{"compound": "(311)-oriented Zn5Ag5Mg2 surface", "space_group": "C2/m, #12", "method": "r²SCAN+rVV10", "work function [eV]": 4.42}